Simulation summary

Task: estimate the PBEsol on HSE06 geometries result for Fe_Ge in tetragonal GeO2 (charge 0, spin 1, about D2h symmetry, nucleus: Fe with 6 O at 1.87 to 1.88 Å, part of the defect and with the most spin) (remark: transition-metal guests' couplings missed their lab check; the orbital term is left out, and may be large).
Answer: ⁵⁷Fe Fermi contact coupling -15.0 MHz and anisotropic ⁵⁷Fe hyperfine coupling constant b (A∥ = a + 2b) 10.1 MHz